{"compound": "sapphire (Al2O3)", "system": "defect pair of interstitial H and a substitutional Ca impurity at the Al site, charge +2, spin 1, about C1 symmetry, nucleus: O with 4 Al at 1.87 to 2.19 Å and 1 O at 2.15 Å, with the most spin", "method": "HSE06 hybrid DFT", "oxygen-17 hyperfine interaction tensor eigenvalue closest to zero [MHz]": 14.7, "intermediate-magnitude principal value of the ¹⁷O hyperfine tensor [MHz]": 14.8, "oxygen-17 hyperfine interaction tensor eigenvalue farthest from zero [MHz]": -115, "core spin-polarisation contribution to A_iso(¹⁷O) [MHz]": 36.4}